DFT results

At the r²SCAN shifted to the HSE06 gap level, Rb3IO4 [Imm2] shows a direct optical absorption onset E_onset at 1 μm⁻¹ of 3.61 eV, a calculated absorption onset relative to the band gap of 0.04 eV, a direct optical absorption onset E_onset at 10 μm⁻¹ of 4.51 eV, a coefficient of direct absorption for 589 nm light of 0.00 per μm and a limiting efficiency of a 0.5-micrometre-thick solar cell based on the direct absorption spectrum of 0.8 %.

According to r²SCAN+rVV10 shifted to the HSE06 gap, C12H14BrCuN2 [P-1] has a direct optical absorption onset E_onset at 1 μm⁻¹ of 2.96 eV, a calculated absorption onset relative to the band gap of 0.01 eV, a direct optical absorption onset E_onset at 10 μm⁻¹ of 4.12 eV, a coefficient of direct absorption for 589 nm light of 0.00 per μm and a limiting efficiency of a 0.5-micrometre-thick solar cell based on the direct absorption spectrum of 4.3 %.

At the r²SCAN+rVV10 shifted to the HSE06 gap level, C13H11Cl2N2Sb [P21/m] shows a direct optical absorption onset E_onset at 1 μm⁻¹ of 2.99 eV, a calculated absorption onset relative to the band gap of 0.09 eV, a direct optical absorption onset E_onset at 10 μm⁻¹ of 3.12 eV, a coefficient of direct absorption for 589 nm light of 0.00 per μm and a limiting efficiency of a 0.5-micrometre-thick solar cell based on the direct absorption spectrum of 4.4 %.

According to r²SCAN shifted to the HSE06 gap, Rb2K3NpO6 [C2/m] has a direct optical absorption onset E_onset at 1 μm⁻¹ of 4.34 eV, a calculated absorption onset relative to the band gap of 1.01 eV, a direct optical absorption onset E_onset at 10 μm⁻¹ of 4.47 eV, a coefficient of direct absorption for 589 nm light of 0.00 per μm and a limiting efficiency of a 0.5-micrometre-thick solar cell based on the direct absorption spectrum of 0.3 %.

According to r²SCAN+U+rVV10 shifted to the HSE06 gap, Ca2MnI6 [R-3] has a direct optical absorption onset E_onset at 1 μm⁻¹ of 4.42 eV, a calculated absorption onset relative to the band gap of 0.21 eV, a direct optical absorption onset E_onset at 10 μm⁻¹ of 4.81 eV, a coefficient of direct absorption for 589 nm light of 0.00 per μm and a limiting efficiency of a 0.5-micrometre-thick solar cell based on the direct absorption spectrum of 0.0 %.

At the r²SCAN+rVV10 shifted to the HSE06 gap level, neptunium trichloride [P6_3/m] shows a direct optical absorption onset E_onset at 1 μm⁻¹ of 3.77 eV, a calculated absorption onset relative to the band gap of 0.03 eV, a direct optical absorption onset E_onset at 10 μm⁻¹ of 5.51 eV, a coefficient of direct absorption for 589 nm light of 0.00 per μm and a limiting efficiency of a 0.5-micrometre-thick solar cell based on the direct absorption spectrum of 0.3 %.

According to r²SCAN shifted to the HSE06 gap, Be2GeCl6 [C2/c] has a direct optical absorption onset E_onset at 1 μm⁻¹ of 4.80 eV, a calculated absorption onset relative to the band gap of 0.49 eV, a direct optical absorption onset E_onset at 10 μm⁻¹ of 4.88 eV, a coefficient of direct absorption for 589 nm light of 0.00 per μm and a limiting efficiency of a 0.5-micrometre-thick solar cell based on the direct absorption spectrum of 0.0 %.

At the r²SCAN shifted to the HSE06 gap level, Cs3AcAs2O6 [P-3m1] shows a direct optical absorption onset E_onset at 1 μm⁻¹ of 4.64 eV, a calculated absorption onset relative to the band gap of 0.09 eV, a direct optical absorption onset E_onset at 10 μm⁻¹ of 4.73 eV, a coefficient of direct absorption for 589 nm light of 0.00 per μm and a limiting efficiency of a 0.5-micrometre-thick solar cell based on the direct absorption spectrum of 0.0 %.